Calculations on Ru at the Σ3 (112)[1-10] symmetric tilt grain boundary in bcc W (one solute atom per 0.74 nm²) with r²SCAN (remark: not checked against measurements) yield a free-surface segregation energy, ΔE_seg^FS, relative to substitutional solute in bulk W, for the lowest-energy site on either fracture surface (negative = segregation favored) of -1.38 eV.